Computed values

At the HSE06 level, hafnium replacing aluminum next to a vacant nitrogen site in AlN (aluminum nitride) (charge 0, spin 1, about Cs symmetry, nucleus: Al with 4 N at 1.89 to 1.93 Å, 4.82 Å from the atom with the most spin) (remark: the isotropic part lacks core polarization) shows a principal ²⁷Al hyperfine value (smallest in size) of 5.51 MHz, a principal ²⁷Al hyperfine value (middle in size) of 5.60 MHz and a principal ²⁷Al hyperfine value (largest in size) of 7.37 MHz.